When W₄S₅Se₃ (Pm) (Pm-type order, 25% pairs of dissimilar atoms) is calculated with PBE+D3(BJ), the energy measured from that of the Pm ordering with an unlike-pair fraction of 35% is -0.914 meV per atom.